Simulation summary

With r2SCAN, we obtain for RbClO3 in R3m a formation energy per atom of -0.81 eV atom⁻¹. Measurements on it find a formation enthalpy of -402.9 kJ/mol, or -0.8352 eV/atom (298 K).
With r²SCAN+rVV10, we obtain for Ir3Te4 in R-3m a formation energy per atom of -0.09 eV atom⁻¹.
Calculations on BiAgP2Se6 in R3 with r²SCAN+rVV10 yield a formation energy per atom of -0.24 eV atom⁻¹.
With r²SCAN+rVV10, we obtain for AuAg2Cl4 in P-1 a formation energy per atom of -0.51 eV atom⁻¹.
With PBE, we obtain for Sc2TiFe2Si3 in Cmcm a formation energy per atom of -0.72 eV atom⁻¹.
With r2SCAN, we obtain for UNi4P2 in P42/mnm a formation energy per atom of -0.73 eV atom⁻¹.
Calculations on RhYTe in F-43m with r2SCAN yield a formation energy per atom of -1.24 eV atom⁻¹.
Calculations on lead nickel tungstate in Fm-3m with r²SCAN+U yield a formation energy per atom of -1.69 eV atom⁻¹.